DFT results

When tetragonal MnNi [P4/mmm, #123] (on the lattice of IrMn) is calculated with LDA (VWN), the magnetic moment is 2.02 μ_B/atom. When tetragonal Ni3Pt3Fe2 [P4mm, #99] is calculated with GGA-PBE, the magnetic moment is 1.17 μ_B/atom. When tetragonal SnTiBa2O6 [P4/mmm, #123] is calculated with GGA-PBEsol, the calculated smallest valence-to-conduction band gap at the same k-point is 2.889 eV. When cubic BiAgPd2 [Fm-3m, #225] is calculated with GGA-PBEsol, the lattice parameter a is 6.560 Å, the density ρ is 12.46 g/cm3 and the mean nearest-neighbour distance is 2.841 Å. We ran GGA-PBEsol on ZrGe2Si3N8 [C2] and found that its calculated energy band gap is 1.84 eV. We ran GGA-PBEsol on orthorhombic SnC2O6 [C222, #21] and found that its density ρ is 3.657 g/cm3, its mean nearest-neighbour distance is 1.442 Å, its lattice parameter a is 4.437 Å, its lattice parameter b is 8.860 Å, its c-axis lattice parameter is 5.514 Å and its average of the 4 shortest interatomic distances from the C site is 1.392 Å. We ran GGA-PBEsol on a sheet of In3GaSe3S and found that its conduction-band effective mass is 0.21 m₀. When tetragonal ordered Zr0.25Ti0.75O2 [P-4m2, #115] (-2.4% biaxial strain in the (001) plane) is calculated with GGA-PBE, the out-of-plane strain normal to (001) is 3.549 %.